DFT (r2SCAN) predicts that BaCa2Y6O12 in P-6 has an energy above the convex hull of 39 meV atom⁻¹, a cohesion energy of 6.71 eV per atom and a theoretical density of 5.14 g/cm³.